crystal & symmetry & system & functional & result \\
\hline
WMo$_3$S$_6$Se$_2$ & P$\bar{6}$m2 & +0.75% uniaxial strain along [11-20] & PBE+D3(BJ) & directional harmonic mean hole mass ⟨1/m$_h$*⟩⁻¹ 0.762 m_0; strain energy per atom 0.590 meV per atom; σ$_{uniaxial}$ (tensile > 0) 1.562 GPa \\
BaAl$_2$TiO$_6$ & R32 & - & MACE-MPA-0 (machine-learned potential) & average volume per atom 11 Å³ per atom \\
Sn$_2$ZnO$_3$ & - & ultrathin sheet, +2% biaxial strain in its plane & GGA-PBE & lowest zone-centre optic mode frequency (negative when imaginary) 36.16 cm^-1 \\
PtS$_2$ & P$\bar{3}$m1 & - & LAK & theoretical smallest direct gap 1.064 eV \\